Compound	Case	Theory	Remark	¹⁷O quadrupolar coupling constant C_Q [MHz]	Quadrupolar asymmetry parameter ηQ
low-density a-InGaZnO₄ model with ρ = 5.53 g·cm⁻³	O atom (neighbours Ga at 1.94 Å (which has 5 O), Zn at 2.01 Å (4 O), In at 2.12 Å (5 O), In at 2.20 Å (5 O); 3.3 Å from the defect) at interstitial H (charge -1; as H on metal; nearest metals Zn at 1.6 Å, Zn at 1.7 Å, In at 3.2 Å, In at 3.4 Å and Zn at 3.4 Å)	LAK on r2SCAN geometries	such values missed their lab check; a learned potential made the glass; usually not the lowest form at this charge	-2.17	0.54